Simulation summary

## wurtzite GaAs (space group P63mc), +2% biaxial strain in the (10-10) plane
PBE results
strain energy per atom: 7.543 meV/atom
⟨σ∥⟩ (tension positive): 2.479 GPa